DFT results

HSE06 gives orthorhombic Pt-Ni-Cu-Ru compound PtNiCuRu (Imm2) (remark: doubtful) a DOS near EF (about ±0.4 eV) of 0.799 states/eV per atom. WC predicts that neutral La on the Ca site in trigonal calcium lanthanum telluride (CaLa2Te3) (P-3m1) (calculated in a cell of 24 atoms) has a DOS near EF (about ±0.4 eV) of 0.562 states/eV per atom. vdW-DF-C09 predicts that Hg substituting for Cd in Y2CdGe2 (P4/mbm) (1 in 6) has a DOS near EF (about ±0.4 eV) of 0.323 states/eV per atom. HSE06 gives a neutral missing Ti atom (site 1 of 2) in triclinic hafnium zirconium titanium nitride (Hf3ZrTi2N6) (P1) (calculated in a cell of 36 atoms) a DOS near EF (about ±0.4 eV) of 0.229 states/eV per atom.